Simulation summary

Compound & Symmetry & Method & Heat of formation [eV atom⁻¹] \\
\hline
monoclinic Nb-W-Mo compound Nb2W8Mo & C2/m & r2SCAN & -0.04 \\
cubic inverse perovskite Sr3GeO & - & r²SCAN+rVV10 & -1.62 \\
monoclinic Sc2Po3 & C2/m & r²SCAN+rVV10 & -1.11 \\
CaPtF5 & C2/c & r2SCAN & -2.57 \\